When HgZn₅S₃Se₃ (P3m1) is calculated with Stillinger-Weber (force field), the Voigt–Reuss–Hill shear modulus is 30.93 GPa, the Hill-averaged Young's modulus is 81.70 GPa, the elastic stiffness coefficient c11 is 114.4 GPa, the elastic stiffness coefficient c12 is 54.28 GPa, the elastic stiffness coefficient c13 is 53.51 GPa and the elastic stiffness coefficient c33 is 132.8 GPa.

When La₂MnFeO₆ (Fm-3m) is calculated with PET-OMat-S (machine-learned potential), the Voigt–Reuss–Hill shear modulus is 53.63 GPa, the Hill-averaged Young's modulus is 138.9 GPa, the elastic stiffness coefficient c11 is 147.8 GPa, the elastic stiffness coefficient c12 is 95.83 GPa, the elastic stiffness coefficient c44 is 86.70 GPa and the isotropic Poisson ratio (VRH) is 0.295.

When CsKPtF₆ (F-43m) is calculated with GGA-PBEsol, the Voigt–Reuss–Hill shear modulus is 8.47 GPa, the Hill-averaged Young's modulus is 21.86 GPa, the elastic stiffness coefficient c11 is 29.57 GPa, the elastic stiffness coefficient c12 is 11.33 GPa and the elastic stiffness coefficient c44 is 8.06 GPa.

When OsSe₂ (osmium diselenide) (Pnnm) is calculated with GGA-PBE, the Voigt–Reuss–Hill shear modulus is 92.35 GPa and the Hill-averaged Young's modulus is 228.0 GPa.

We ran PET-MAD-S 1.6 (machine-learned potential) on CsCl-type LiMg and found that its Voigt–Reuss–Hill shear modulus is 15.14 GPa, its Hill-averaged Young's modulus is 38.15 GPa, its elastic stiffness coefficient c11 is 34.65 GPa, its elastic stiffness coefficient c12 is 22.43 GPa, its elastic stiffness coefficient c44 is 27.32 GPa and its isotropic Poisson ratio (VRH) is 0.260.

When Ta₅NbV₂C₈ (P2/m) is calculated with PET-MAD-S 1.6 (machine-learned potential), the Voigt–Reuss–Hill shear modulus is 160.4 GPa, the Hill-averaged Young's modulus is 395.9 GPa, the isotropic Poisson ratio (VRH) is 0.234, the vL (polycrystal) is 6.293 km/s, the vt (polycrystal) is 3.708 km/s and the Debye temperature derived from elastic moduli is 556.3 K.

When 4H-carborundum (relaxed from P63mc) is calculated with PET-OMat-S (machine-learned potential), the Voigt–Reuss–Hill shear modulus is 185.2 GPa, the Hill-averaged Young's modulus is 430.6 GPa, the elastic stiffness coefficient c11 is 484.9 GPa, the elastic stiffness coefficient c12 is 105.2 GPa, the elastic stiffness coefficient c13 is 49.50 GPa and the elastic stiffness coefficient c33 is 537.1 GPa. As measured, it has a Young's modulus of 480 GPa (4H, single crystal, 298 K, p-type layer, doubly-clamped beams, resonant beam frequency), a C11 of 502 GPa (hexagonal (4H, 6H), single crystal, one value given for both 4H and 6H), a C12 of 95 GPa (hexagonal (4H, 6H), single crystal, one value given for both 4H and 6H), a C13 of 52 GPa (4H, 300 K) and a C33 of 553 GPa (4H, 300 K). As measured, SiC (α, P63mc) has a shear modulus of 200 GPa.

When TaNbN₂ (Amm2) (ordered, space group Amm2, 58% unlike pairs) is calculated with PET-OMAD-S (machine-learned potential), the Voigt–Reuss–Hill shear modulus is 195.6 GPa, the Hill-averaged Young's modulus is 484.0 GPa, the isotropic Poisson ratio (VRH) is 0.237, the vL (polycrystal) is 6.949 km/s, the vt (polycrystal) is 4.079 km/s and the Debye temperature derived from elastic moduli is 611.7 K.

We ran PET-OMat-S (machine-learned potential) on NiSe (nickel monoselenide) (P4₂/mmc) and found that its Voigt–Reuss–Hill shear modulus is 16.91 GPa, its Hill-averaged Young's modulus is 47.49 GPa, its elastic stiffness coefficient c11 is 122.0 GPa, its elastic stiffness coefficient c12 is 28.99 GPa, its elastic stiffness coefficient c13 is 81.65 GPa and its elastic stiffness coefficient c33 is 184.5 GPa.

When GaVO₄ (gallium orthovanadate) (Cmmm) is calculated with MACE-MPA-0+D3(BJ) (machine-learned potential), the Voigt–Reuss–Hill shear modulus is 85.00 GPa, the Hill-averaged Young's modulus is 221.9 GPa, the isotropic Poisson ratio (VRH) is 0.305, the vL (polycrystal) is 7.750 km/s, the vt (polycrystal) is 4.102 km/s and the Debye temperature derived from elastic moduli is 631.2 K.

When CsAu4Se3 (P4/mmm) is calculated with PET-OMAD-S (machine-learned potential), the Voigt–Reuss–Hill shear modulus is 10.15 GPa, the Hill-averaged Young's modulus is 28.16 GPa, the elastic stiffness coefficient c11 is 50.65 GPa, the elastic stiffness coefficient c12 is 40.36 GPa, the elastic stiffness coefficient c13 is 37.31 GPa and the elastic stiffness coefficient c33 is 45.75 GPa.

We ran PET-OMat-S (machine-learned potential) on Co2AlGa (Fm-3m) and found that its Voigt–Reuss–Hill shear modulus is 78.42 GPa, its Hill-averaged Young's modulus is 204.4 GPa, its elastic stiffness coefficient c11 is 226.0 GPa, its elastic stiffness coefficient c12 is 146.6 GPa, its elastic stiffness coefficient c44 is 123.4 GPa and its isotropic Poisson ratio (VRH) is 0.303.